First-principles data

- CH<sub>4</sub> on clean tetragonal SrTiO<sub>3</sub>(001) with an outermost SrO layer, 0.83 intact molecules per nm²: r2SCAN+rVV10 (remark: the real surface's reconstruction is left out) shortest C_ads–Sr_surf bond distance 3.10 Å, maximum change in C–H bond length upon adsorption 0.007 Å